Relaxed structures from a DFT study of an In vacancy near the interface of HfO2 on In-terminated InAs(001)

They can include metastable forms and reference structures, such as a clean host or a free molecule. Learned potentials proposed many of the starting structures, and made any amorphous part.

A periodic cell (As40H2Hf42In47O95, charge -3), relaxed in r2SCAN:
226
Lattice="12.2171 0 0 0 12.2171 0 -0.5656 0.4822 28.2393" pbc="T T T"
O 1.061 0.691 0.017
In 5.735 9.628 0.028
In 5.737 3.578 0.189
In 8.713 6.969 0.41
In 0.251 2.633 0.471
In 3.297 6.167 0.624
In 9.224 12.022 0.552
In 2.821 12.077 0.964
As 10.79 8.109 1.554
As 7.472 4.903 1.728
As 1.429 4.65 1.783
As 4.575 1.635 1.895
As 10.525 1.635 1.901
As 4.556 8.046 1.942
As 1.071 10.386 1.884
As 7.351 10.797 1.871
In 11.938 6.295 3.116
In 9.081 9.237 3.23
In 2.979 3.142 3.338
In 8.962 3.289 3.269
In 6.002 6.374 3.368
In 12.119 12.197 3.352
In 5.967 0.138 3.473
In 2.818 9.342 3.466
As 10.542 4.75 4.816
As 1.372 1.65 4.856
As 7.519 1.724 4.903
As 4.432 4.78 4.856
As 1.319 7.646 4.858
As 7.552 7.832 4.918
As 10.466 10.814 4.901
As 4.436 10.821 4.99
In 12.068 3.205 6.332
In 12.047 9.255 6.327
In 9 0.149 6.416
In 2.882 0.16 6.41
In 5.941 3.243 6.37
In 2.857 6.215 6.407
In 9.03 6.247 6.379
In 5.99 9.305 6.447
As 4.385 1.731 7.927
As 10.563 1.674 7.908
As 7.452 4.771 7.924
As 4.407 7.764 7.923
As 10.535 7.77 7.936
As 1.373 10.778 7.896
As 1.309 4.736 7.97
As 7.503 10.836 8.003
In 5.889 0.16 9.406
In 9.025 3.236 9.359
In -0.166 12.291 9.39
In 2.854 3.233 9.468
In -0.175 6.307 9.51
In 5.914 6.278 9.47
In 2.901 9.284 9.457
In 9.026 9.251 9.501
As 7.469 1.719 10.829
As 1.293 1.658 10.92
As 4.321 4.827 11.019
As 10.435 4.795 10.981
As 10.659 10.704 11
As 4.441 10.805 10.978
As 1.356 7.836 11.077
As 7.428 7.776 11.057
In 8.944 12.25 12.202
In 5.997 3.307 12.328
In 11.943 3.188 12.393
In 2.848 12.35 12.382
In 8.935 6.269 12.616
In 5.98 9.36 12.621
In 2.813 6.327 12.661
In -0.008 9.367 12.78
As 4.506 1.675 13.686
As 10.222 1.694 13.73
As 1.252 4.587 14.032
As 7.753 10.789 13.974
As 7.329 4.71 14.142
As 10.589 7.657 14.17
As 4.302 7.967 14.185
As 1.518 11.08 14.247
In 6.022 12.354 15.125
In 11.814 0.444 15.318
In 3.101 3.17 15.254
In 8.515 2.747 15.487
In 11.53 5.553 15.517
In 5.594 6.12 15.517
In 9.452 9.371 15.802
In 3.215 9.734 15.947
O 11.089 10.784 15.997
O 10.067 4.16 16.111
O 3.908 4.93 16.061
O 5.128 10.828 16.215
O 6.667 1.716 16.439
O 2.706 1.716 16.618
O -0.156 2.025 16.774
H 8.129 9.291 16.899
O 9.415 1.729 17.148
O 1.549 9.259 17.291
O 10.853 8.365 17.526
O 8.397 6.552 17.639
O 11.77 5.386 17.679
O 5.589 6.365 17.656
Hf -0.269 10.141 17.725
Hf 10.692 3.249 17.823
O 4.103 9.065 17.802
Hf 1.431 1.714 18.034
Hf 3.836 5.316 18.081
Hf 5.645 10.388 18.178
Hf 5.806 1.836 18.273
O 4.673 3.387 18.285
O 0.76 11.956 18.257
O 2.251 3.943 18.546
Hf 10.204 6.73 18.491
O 10.086 10.891 18.522
O 7.496 11.416 18.452
O 4.872 12.309 18.489
Hf 9.047 0.502 18.749
O 2.261 6.566 18.681
Hf 7.056 6.834 19.007
O 6.879 8.911 18.973
O 9.722 4.617 19.131
Hf 2.55 8.695 19.091
O 7.531 2.04 19.242
O 0.083 3.119 19.192
Hf 0.735 5.19 19.45
O 10.005 2.138 19.615
O 0.442 9.618 19.649
O 2.588 1.322 19.666
Hf 8.611 9.976 19.698
O 2.87 10.622 19.731
O 8.988 7.785 19.836
O 11.724 6.892 19.948
O 4.331 5.141 20.041
O 7.207 5.082 20.049
Hf 3.435 3.241 20.249
O 4.297 7.953 20.183
O 5.309 10.484 20.237
Hf 8.439 3.511 20.308
O 5.024 1.922 20.413
Hf 1.184 11.499 20.416
Hf 4.212 12.157 20.468
O 11.728 0.353 20.553
O 8.997 11.852 20.618
O 2.113 4.951 20.98
Hf 11.508 2.403 21.105
O 1.795 7.879 21.108
O 10.197 9.557 21.172
Hf -0.109 8.45 21.279
O -0.32 4.579 21.388
Hf 3.433 6.551 21.426
O 6.834 7.325 21.423
Hf 5.598 8.951 21.513
O 7.649 9.789 21.662
O 1.222 2.552 21.779
O 2.609 12.182 21.808
O 5.759 12.367 21.927
O 6.947 3.304 22.008
O 9.692 3.285 21.953
O 8.83 5.888 22.035
Hf 8.835 7.999 22.014
O 0.371 10.457 22.121
Hf 10.493 11.56 22.062
O 3.71 2.951 22.276
Hf 6.864 5.322 22.301
O 4.957 5.626 22.485
Hf 5.477 1.973 22.613
O 10.811 7.465 22.623
O 11.134 1.217 22.696
Hf 10.516 5.139 22.822
O 4.192 8.086 22.766
Hf 1.373 4.509 22.872
Hf 2.277 1.464 23.223
O 8.911 12.403 23.151
O 2.706 5.896 23.326
O 5.569 10.106 23.257
Hf 7.109 11.475 23.312
O 0.053 5.658 23.858
O 10.718 10.638 23.927
O 4.054 1.046 24.038
Hf 9.722 1.975 23.964
O 8.534 8.13 23.95
O 6.648 1.106 24.14
O 10.992 3.556 24.132
O 0.93 0.431 24.265
O 1.794 3.172 24.27
O 6.748 5.404 24.306
Hf 0.584 10.612 24.344
Hf 4.581 6.132 24.441
O 9.764 5.811 24.644
O 0.297 8.595 24.625
Hf 4.217 9.25 24.578
Hf 10.522 7.862 24.828
O 2.643 10.539 24.753
O 8.29 3.101 24.856
O 5.765 7.852 25.045
O 7.8 10.671 25.043
O 3.256 7.573 25.273
O 10.532 1.029 25.509
O 4.105 4.537 25.461
Hf 7.445 8.706 25.74
Hf 11.472 4.808 25.77
Hf 8.189 4.954 25.899
Hf 1.328 7.276 25.9
Hf 6.933 1.937 26.008
O 5.03 10.429 26.045
Hf 9.768 11.219 25.954
Hf 3.867 12.247 26.007
O 9.63 9.122 26.064
O -0.161 11.201 26.126
Hf 2.494 3.596 26.228
O 1.36 5.288 26.206
O 11.493 6.831 26.243
Hf 0.286 0.984 26.252
O 2.349 1.403 26.268
O 5.193 1.299 26.644
O 0.165 3.107 26.594
O 8.04 6.842 26.598
O 8.163 0.679 26.755
O 9.873 4.451 26.903
O 6.787 3.776 26.958
O 1.675 7.907 27.63
O 6.914 8.961 27.685
O 9.902 11.208 27.857
O 3.504 11.505 27.867
O 3.162 3.785 28.015
H 4.313 6.024 28.121

A periodic cell (As40H2Hf42In47O95, charge -2, net moment 1 μB), relaxed in r2SCAN:
226
Lattice="12.2171 0 0 0 12.2171 0 -0.5656 0.4822 28.2393" pbc="T T T"
O 0.834 0.695 0.045
In 11.962 2.676 0.262
In 8.716 6.978 0.418
In 9.064 11.843 0.522
In 2.837 5.883 0.645
In 2.805 0.066 0.787
As 10.725 8.154 1.606
As 4.491 1.844 1.691
As 7.414 4.963 1.701
As 4.416 7.73 1.705
As 1.008 4.473 1.836
As 10.251 1.548 1.854
As 7.164 10.709 1.863
As 1.246 10.665 2.13
In 8.758 3.227 3.248
In 11.7 6.26 3.16
In 8.935 9.204 3.246
In 5.715 0.188 3.289
In 2.804 3.083 3.26
In 11.86 0.093 3.399
In 5.88 6.31 3.359
In 2.822 9.014 3.385
As 7.306 1.659 4.844
As 4.271 4.729 4.804
As 10.338 4.685 4.822
As 1.167 7.575 4.844
As 4.283 10.761 4.838
As 1.248 1.635 4.864
As 7.403 7.797 4.906
As 10.325 10.787 4.901
In 5.79 3.212 6.341
In 11.936 3.199 6.337
In 11.949 9.246 6.318
In 8.846 0.148 6.387
In 2.758 6.185 6.398
In 8.873 6.214 6.393
In 5.855 9.321 6.395
In 2.758 12.29 6.355
As 4.259 1.666 7.882
As 10.435 1.651 7.888
As 7.31 4.725 7.918
As 10.429 7.742 7.906
As 4.306 7.76 7.892
As 1.269 10.747 7.895
As 1.206 4.717 7.96
As 7.383 10.816 7.974
In 2.764 3.198 9.445
In 8.925 3.226 9.36
In 11.949 12.285 9.378
In 5.796 12.369 9.398
In 5.815 6.277 9.458
In 11.947 6.299 9.505
In 8.935 9.24 9.478
In 2.819 9.268 9.46
As 7.387 1.698 10.831
As 1.211 1.637 10.913
As 4.241 4.803 10.999
As 10.357 4.778 10.98
As 7.353 7.762 11.044
As 10.575 10.69 10.987
As 4.368 10.791 10.977
As 1.28 7.818 11.072
In 8.879 12.243 12.212
In 5.935 3.307 12.331
In 11.885 3.183 12.401
In 2.792 12.351 12.384
In 8.872 6.269 12.62
In 5.932 9.363 12.624
In 2.757 6.319 12.656
In -0.06 9.371 12.776
As 4.451 1.679 13.699
As 10.185 1.674 13.746
As 1.22 4.577 14.037
As 7.708 10.778 13.992
As 7.286 4.699 14.151
As 10.549 7.652 14.168
As 4.268 7.95 14.189
As 1.493 11.065 14.253
In 5.995 12.378 15.133
In 11.807 0.443 15.329
In 3.089 3.203 15.283
In 8.516 2.762 15.511
In 11.525 5.569 15.534
In 5.566 6.118 15.546
In 9.468 9.37 15.826
In 3.232 9.724 15.967
O 11.101 10.78 16.022
O 10.076 4.168 16.134
O 3.892 4.94 16.14
O 5.121 10.846 16.238
O 6.665 1.728 16.457
O 2.743 1.752 16.661
O -0.141 2.011 16.797
H 8.152 9.322 16.93
O 9.423 1.751 17.179
O 1.591 9.249 17.321
O 10.888 8.366 17.538
O 11.8 5.385 17.706
O 5.63 6.358 17.693
O 8.437 6.562 17.67
Hf -0.229 10.137 17.74
Hf 10.719 3.259 17.842
O 4.151 9.064 17.828
Hf 1.453 1.708 18.058
Hf 3.894 5.316 18.167
Hf 5.685 10.398 18.188
Hf 5.836 1.849 18.301
O 4.71 3.4 18.348
O 0.81 11.945 18.256
Hf 10.246 6.735 18.514
O 10.129 10.902 18.549
O 7.537 11.429 18.476
O 4.913 12.318 18.524
O 2.295 3.948 18.641
O 2.3 6.563 18.714
Hf 9.086 0.514 18.775
Hf 7.096 6.851 19.036
O 6.928 8.924 18.988
Hf 2.608 8.683 19.118
O 0.12 3.116 19.203
O 9.754 4.623 19.163
O 7.557 2.05 19.282
Hf 0.779 5.204 19.485
O 10.043 2.149 19.645
O 2.593 1.279 19.698
O 0.485 9.634 19.669
Hf 8.658 9.99 19.714
O 2.926 10.607 19.775
O 9.038 7.8 19.859
O 11.768 6.908 19.972
O 7.25 5.099 20.097
O 4.37 5.121 20.156
O 4.369 7.907 20.192
Hf 3.433 3.241 20.331
Hf 8.481 3.515 20.34
O 5.366 10.488 20.252
Hf 1.246 11.526 20.41
O 11.773 0.37 20.539
O 5.02 1.93 20.468
Hf 4.26 12.154 20.499
O 9.04 11.863 20.646
Hf 11.575 2.408 21.114
O 2.141 5.02 21.062
O 1.846 7.889 21.133
O 10.252 9.57 21.195
Hf -0.051 8.47 21.295
O -0.266 4.569 21.384
O 6.899 7.349 21.441
Hf 3.485 6.582 21.52
Hf 5.638 8.968 21.524
O 7.712 9.807 21.694
O 1.329 2.595 21.781
O 2.663 12.194 21.849
O 5.82 12.382 21.939
O 6.977 3.326 22.036
O 9.754 3.268 21.982
Hf 8.89 8.011 22.022
O 8.879 5.885 22.07
O 0.423 10.502 22.136
Hf 10.564 11.565 22.066
Hf 6.914 5.347 22.321
O 3.77 2.998 22.363
Hf 5.531 1.986 22.642
O 5.056 5.8 22.63
O 10.863 7.459 22.623
O 11.289 1.202 22.725
O 4.122 8.255 22.712
Hf 10.596 5.157 22.797
Hf 1.463 4.511 22.943
Hf 2.345 1.478 23.236
O 9.002 12.443 23.172
O 5.643 10.139 23.269
Hf 7.19 11.477 23.289
O 2.81 5.866 23.454
O 0.134 5.717 23.831
O 10.777 10.658 23.937
Hf 9.841 1.984 23.954
O 8.627 8.089 23.967
O 4.082 1.039 24.102
O 6.706 1.116 24.137
O 11.155 3.565 24.087
O 1.117 0.443 24.402
O 1.887 3.169 24.373
O 6.86 5.337 24.369
Hf 0.641 10.633 24.358
Hf 4.729 6.045 24.643
O 0.362 8.608 24.585
Hf 4.286 9.237 24.55
O 9.868 5.761 24.665
Hf 10.6 7.858 24.831
O 2.68 10.473 24.77
O 8.423 3.072 24.87
O 5.896 7.878 24.916
O 7.871 10.648 25.02
O 3.419 7.541 25.337
O 10.611 1.061 25.542
O 4.242 4.281 25.48
Hf 11.61 4.812 25.721
Hf 7.539 8.689 25.724
Hf 1.433 7.272 25.785
Hf 8.327 4.929 25.884
Hf 7.002 1.908 26.005
Hf 9.824 11.223 25.964
Hf 3.909 12.223 26.026
O 1.447 5.283 26.098
O 9.71 9.122 26.058
O 5.051 10.438 26.059
O -0.133 11.204 26.141
O 11.593 6.818 26.216
Hf 0.314 1 26.304
Hf 2.555 3.595 26.321
O 2.432 1.472 26.561
O 0.274 3.135 26.609
O 8.171 6.814 26.606
O 8.237 0.629 26.71
O 5.298 1.199 26.665
H 5.351 6.251 26.787
O 6.964 3.752 26.939
O 10.06 4.352 26.966
O 1.681 7.817 27.558
O 6.908 8.911 27.652
In 5.339 4.798 27.862
O 9.885 11.146 27.879
O 3.444 11.46 27.863
O 3.237 4.597 28.004
In 5.093 10.009 28.216

A periodic cell (As40H2Hf42In47O95, charge -1), relaxed in r2SCAN:
226
Lattice="12.2171 0 0 0 12.2171 0 -0.5656 0.4822 28.2393" pbc="T T T"
O 4.142 2.764 0.012
In 5.688 9.563 0.006
In 11.994 2.688 0.255
In 8.641 6.927 0.474
In 9.209 11.961 0.506
In 2.937 6.38 0.788
In 2.5 11.909 0.776
As 10.648 8.179 1.547
As 3.96 1.768 1.58
As 1.078 4.712 1.646
As 7.314 4.925 1.701
As 7.257 10.828 1.77
As 10.353 1.616 1.925
As 0.858 10.319 1.901
As 4.457 8.106 1.953
In 5.867 0.358 3.108
In 11.764 6.403 3.139
In 8.831 3.327 3.249
In 8.952 9.287 3.245
In 2.624 3.351 3.281
In 12.013 12.225 3.336
In 5.856 6.388 3.356
In 2.705 9.428 3.47
As 1.241 1.702 4.819
As 7.325 1.784 4.797
As 4.261 4.805 4.796
As 10.401 4.804 4.787
As 1.22 7.705 4.841
As 4.359 11.048 4.783
As 7.412 7.866 4.877
As 10.348 10.864 4.885
In 8.846 0.209 6.348
In 5.788 3.288 6.332
In 11.944 3.264 6.315
In 11.945 9.31 6.32
In 5.867 9.454 6.314
In 2.804 0.244 6.364
In 2.755 6.278 6.399
In 8.906 6.306 6.371
As 4.339 7.862 7.835
As 1.309 10.838 7.841
As 10.438 1.712 7.851
As 4.299 1.769 7.92
As 1.225 4.771 7.944
As 7.339 4.797 7.878
As 10.449 7.803 7.912
As 7.398 10.882 7.949
In 8.936 3.283 9.336
In 11.973 12.346 9.34
In 5.823 0.203 9.398
In 5.837 6.354 9.414
In 2.836 9.338 9.421
In 2.779 3.282 9.463
In 11.968 6.343 9.495
In 8.947 9.304 9.463
As 7.423 1.742 10.822
As 1.235 1.681 10.897
As 10.384 4.811 10.964
As 4.287 4.87 10.988
As 7.386 7.799 11.024
As 1.318 7.859 11.041
As 10.617 10.732 10.957
As 4.392 10.828 10.961
In 8.928 12.284 12.186
In 5.966 3.345 12.322
In 11.907 3.213 12.389
In 2.806 12.379 12.368
In 8.905 6.299 12.603
In 2.78 6.354 12.642
In 5.946 9.373 12.597
In -0.029 9.39 12.752
As 4.486 1.691 13.675
As 10.235 1.683 13.746
As 7.733 10.804 13.947
As 1.249 4.595 14.028
As 7.348 4.7 14.142
As 10.59 7.66 14.162
As 4.301 7.959 14.179
As 1.53 11.07 14.243
In 6.009 12.367 15.117
In 11.846 0.431 15.326
In 3.096 3.176 15.267
In 8.561 2.74 15.511
In 11.548 5.557 15.539
In 5.61 6.109 15.502
In 9.449 9.426 15.729
In 3.266 9.718 15.957
O 11.123 10.772 16.031
O 3.932 4.92 16.093
O 10.115 4.141 16.156
O 5.167 10.82 16.233
O 6.72 1.705 16.437
O 2.796 1.724 16.665
O -0.079 1.996 16.804
H 8.226 9.281 16.932
O 9.487 1.699 17.17
O 1.626 9.237 17.311
O 10.952 8.318 17.568
O 11.85 5.34 17.718
O 5.667 6.344 17.657
O 8.484 6.506 17.664
Hf -0.216 10.083 17.731
Hf 10.774 3.215 17.846
O 4.178 9.033 17.824
Hf 1.507 1.666 18.066
Hf 3.914 5.318 18.1
Hf 5.723 10.357 18.184
Hf 5.888 1.815 18.276
O 4.773 3.389 18.336
O 0.851 11.918 18.293
Hf 10.289 6.693 18.518
O 7.579 11.378 18.474
O 4.955 12.285 18.503
O 2.349 3.936 18.598
O 10.171 10.854 18.568
O 2.334 6.547 18.724
Hf 9.13 0.467 18.764
Hf 7.137 6.793 19.011
O 6.952 8.869 18.998
Hf 2.632 8.667 19.105
O 7.613 2.013 19.246
O 0.177 3.076 19.235
O 9.805 4.578 19.172
Hf 0.825 5.153 19.488
O 10.085 2.098 19.642
O 2.666 1.326 19.718
O 0.534 9.574 19.672
Hf 8.687 9.937 19.715
O 2.957 10.595 19.755
O 9.056 7.738 19.868
O 11.803 6.852 19.985
O 7.291 5.052 20.094
O 4.43 5.156 20.078
Hf 3.573 3.236 20.24
O 4.364 7.925 20.227
O 5.396 10.452 20.248
Hf 8.525 3.473 20.323
O 5.131 1.887 20.428
Hf 1.256 11.455 20.421
Hf 4.296 12.124 20.473
O 9.066 11.812 20.649
O -0.407 12.54 20.573
O 2.218 4.9 21.049
Hf 11.591 2.358 21.135
O 1.873 7.82 21.177
O 10.27 9.503 21.198
Hf -0.023 8.4 21.298
O -0.214 4.548 21.42
Hf 3.527 6.519 21.48
O 6.912 7.283 21.475
Hf 5.678 8.916 21.528
O 7.725 9.751 21.703
O 2.696 12.14 21.833
O 1.252 2.52 21.943
O 5.831 12.322 21.948
O 9.786 3.243 21.984
O 7.04 3.263 22.033
Hf 8.916 7.952 22.034
O 8.922 5.835 22.091
O 0.433 10.436 22.141
Hf 10.563 11.502 22.072
O 3.791 2.886 22.288
Hf 6.952 5.283 22.32
Hf 5.573 1.937 22.61
O 5.046 5.563 22.564
O 11.207 1.15 22.716
O 10.901 7.404 22.652
Hf 10.635 5.106 22.832
O 4.284 8.025 22.807
Hf 1.51 4.435 22.931
Hf 2.391 1.387 23.23
O 8.995 12.341 23.202
O 5.625 10.075 23.267
Hf 7.182 11.422 23.31
O 2.839 5.814 23.442
Hf 9.79 1.95 23.93
O 0.197 5.61 23.898
O 10.774 10.54 23.943
O 8.629 8.053 23.98
O 4.136 1.001 24.112
O 6.737 1.083 24.136
O 11.129 3.512 24.142
Hf 0.655 10.575 24.338
O 1.04 12.626 24.297
O 2.097 3.163 24.409
O 6.844 5.339 24.366
Hf 4.697 6.104 24.515
O 0.402 8.552 24.597
Hf 4.288 9.226 24.585
O 9.897 5.757 24.694
O 2.7 10.479 24.733
Hf 10.619 7.852 24.837
O 8.394 3.072 24.862
O 5.861 7.8 25.036
O 7.843 10.596 25.052
O 3.386 7.54 25.335
O 10.568 1.008 25.502
Hf 11.643 4.797 25.757
Hf 7.545 8.633 25.77
O 4.256 4.611 25.872
Hf 8.335 4.91 25.879
Hf 1.436 7.264 25.873
Hf 9.797 11.178 25.926
Hf 6.991 1.905 25.996
Hf 3.914 12.211 26.041
O 9.689 9.067 26.087
O 5.049 10.412 26.066
O -0.118 11.16 26.114
Hf 0.264 0.943 26.234
O 11.611 6.8 26.238
Hf 2.51 3.479 26.35
O 1.518 5.266 26.32
O 2.36 1.348 26.45
O 0.351 3.109 26.577
O 8.227 0.642 26.7
O 5.275 1.228 26.669
O 8.103 6.753 26.653
O 6.928 3.774 26.93
O 10.08 4.305 26.962
O 1.653 8.069 27.547
O 6.874 8.879 27.675
O 9.894 11.149 27.831
In 5.222 4.613 27.916
O 3.446 11.446 27.872
O 0.154 1.158 28.206
H 3.898 5.979 28.201

A periodic cell (As40H2Hf42In47O95, net moment 1 μB), relaxed in r2SCAN:
226
Lattice="12.2171 0 0 0 12.2171 0 -0.5656 0.4822 28.2393" pbc="T T T"
H 4.583 5.284 0.036
In 5.697 9.651 0.011
O 1.205 0.337 0.109
In 5.726 3.513 0.186
In 11.863 2.982 0.291
In 3.258 0.676 0.435
In 8.567 6.929 0.385
As 11.862 9.757 0.57
In 9.168 12.065 0.584
In 3.124 6.258 0.69
As 1.302 4.633 1.71
As 7.416 4.948 1.738
As 10.551 7.999 1.746
As 4.421 8.17 1.888
As 7.318 10.796 1.854
As 10.626 1.493 1.969
As 4.754 1.839 2.189
In 0.331 11.749 2.884
In 8.986 3.277 3.247
In 12.089 6.299 3.215
In 2.708 9.672 3.326
In 2.837 3.192 3.394
In 5.885 6.452 3.353
In 8.979 9.385 3.415
In 6.067 0.122 3.575
As 1.262 1.535 4.699
As 10.617 10.957 4.749
As 4.358 4.844 4.825
As 10.531 4.798 4.768
As 1.347 7.867 4.774
As 7.568 1.788 4.931
As 7.478 7.833 4.918
As 4.411 10.882 4.981
In 12.073 3.185 6.244
In 5.904 3.3 6.346
In 11.99 9.345 6.321
In 9.109 0.198 6.373
In 2.841 0.252 6.375
In 2.85 6.349 6.365
In 9.011 6.27 6.378
In 5.955 9.34 6.461
As 10.599 1.724 7.902
As 4.373 1.774 7.893
As 1.301 4.785 7.856
As 7.432 4.798 7.901
As 4.39 7.816 7.935
As 10.523 7.805 7.899
As 1.375 10.824 7.865
As 7.538 10.888 7.922
In 9.016 3.263 9.342
In 5.902 0.19 9.358
In 2.84 3.299 9.419
In -0.144 12.324 9.392
In -0.182 6.317 9.464
In 5.905 6.305 9.468
In 2.877 9.337 9.465
In 9.015 9.289 9.474
As 7.469 1.735 10.805
As 1.309 1.707 10.897
As 4.315 4.847 11.002
As 10.436 4.817 10.955
As 1.346 7.841 11.045
As 7.434 7.801 11.033
As 10.662 10.726 10.975
As 4.456 10.841 10.952
In 8.961 12.28 12.182
In 5.992 3.317 12.314
In 11.941 3.21 12.382
In 2.852 12.378 12.364
In 8.939 6.289 12.602
In 5.966 9.36 12.601
In 2.803 6.343 12.65
In -0.012 9.364 12.76
As 4.507 1.687 13.682
As 10.235 1.703 13.735
As 7.733 10.821 13.94
As 1.247 4.604 14.032
As 7.338 4.709 14.129
As 10.585 7.67 14.173
As 4.306 7.963 14.183
As 1.528 11.075 14.225
In 6.001 12.358 15.13
In 3.086 3.167 15.247
In 11.827 0.427 15.307
In 8.522 2.746 15.49
In 11.523 5.558 15.525
In 5.591 6.101 15.512
In 9.397 9.447 15.701
In 3.224 9.724 15.946
O 11.079 10.784 16.021
O 10.077 4.148 16.133
O 3.915 4.907 16.084
O 5.142 10.816 16.23
O 6.671 1.705 16.453
O 2.721 1.711 16.626
O -0.153 1.992 16.797
H 8.203 9.283 16.934
O 9.409 1.715 17.171
O 1.564 9.246 17.307
O 10.889 8.334 17.581
O 11.78 5.366 17.703
O 5.606 6.335 17.669
O 8.414 6.522 17.669
Hf -0.277 10.094 17.723
Hf 10.702 3.225 17.829
O 4.118 9.044 17.816
Hf 1.446 1.688 18.038
Hf 3.859 5.287 18.093
Hf 5.663 10.362 18.182
Hf 5.822 1.812 18.279
O 4.686 3.363 18.329
O 0.781 11.929 18.286
Hf 10.22 6.708 18.511
O 7.515 11.386 18.481
O 4.889 12.284 18.509
O 2.267 3.916 18.571
O 10.105 10.877 18.573
O 2.278 6.538 18.708
Hf 9.061 0.483 18.761
Hf 7.067 6.805 19.016
O 6.894 8.879 18.998
Hf 2.567 8.67 19.088
O 0.094 3.094 19.215
O 9.733 4.581 19.163
O 7.537 2.01 19.27
Hf 0.754 5.165 19.448
O 10.015 2.104 19.641
O 2.592 1.286 19.688
O 0.453 9.595 19.674
Hf 8.63 9.947 19.702
O 2.887 10.585 19.757
O 9 7.758 19.875
O 11.733 6.854 19.989
O 4.346 5.118 20.074
O 7.226 5.061 20.101
O 4.315 7.916 20.206
Hf 3.449 3.215 20.261
Hf 8.459 3.474 20.326
O 5.327 10.456 20.253
Hf 1.191 11.478 20.389
O 5.026 1.894 20.451
Hf 4.218 12.123 20.472
O 11.716 12.534 20.563
O 8.984 11.828 20.669
O 2.125 4.923 21.004
Hf 11.521 2.374 21.109
O 1.81 7.845 21.147
O 10.202 9.526 21.213
Hf -0.089 8.411 21.286
O -0.297 4.546 21.423
Hf 3.446 6.516 21.44
O 6.856 7.306 21.469
Hf 5.604 8.918 21.518
O 7.659 9.772 21.704
O 1.233 2.519 21.804
O 2.607 12.142 21.826
O 5.775 12.338 21.933
O 9.717 3.247 21.99
O 6.962 3.273 22.039
Hf 8.852 7.971 22.03
Hf 10.512 11.53 22.046
O 8.851 5.861 22.087
O 0.349 10.451 22.162
O 3.705 2.928 22.312
Hf 6.886 5.291 22.297
O 4.989 5.609 22.525
Hf 5.483 1.955 22.616
O 11.197 1.17 22.72
O 10.825 7.427 22.669
Hf 10.548 5.116 22.831
O 4.195 8.056 22.785
Hf 1.398 4.456 22.874
Hf 2.266 1.4 23.215
Hf 7.14 11.43 23.214
O 8.971 12.365 23.247
O 5.578 10.085 23.277
O 2.738 5.831 23.37
O 0.098 5.635 23.891
Hf 9.811 1.939 23.981
O 8.569 8.072 23.995
O 10.696 10.609 23.971
O 4.049 1.013 24.051
O 6.674 1.075 24.134
O 11.079 3.52 24.138
O 1.804 3.116 24.312
Hf 0.602 10.586 24.346
O 6.796 5.326 24.355
O 0.974 12.606 24.362
Hf 4.601 6.104 24.462
O 0.29 8.568 24.641
Hf 4.221 9.2 24.563
O 9.796 5.715 24.704
O 2.653 10.487 24.758
O 8.385 3.033 24.935
Hf 10.527 7.813 24.86
O 5.783 7.806 25.036
O 7.827 10.608 24.982
O 3.279 7.532 25.305
O 10.573 0.978 25.558
O 4.151 4.554 25.58
Hf 11.55 4.762 25.747
Hf 7.449 8.676 25.717
Hf 9.761 11.183 25.778
Hf 8.177 4.899 25.886
Hf 1.337 7.259 25.876
Hf 3.92 12.175 25.93
Hf 7.011 1.819 26.007
O 5.034 10.379 26.047
O 9.658 9.126 26.107
O -0.21 11.116 26.143
Hf 2.515 3.593 26.173
O 2.386 1.339 26.331
O 1.383 5.254 26.269
O 11.513 6.777 26.255
Hf 0.323 0.905 26.38
O 5.265 1.208 26.619
O 8.059 6.798 26.593
O 8.242 0.487 26.749
O 0.158 3.022 26.692
O 6.83 3.67 26.977
O 9.984 4.401 27.023
O 1.602 7.97 27.588
O 6.903 8.961 27.668
O 3.552 11.609 27.869
O 3.224 3.266 27.954
O 9.991 11.134 27.956
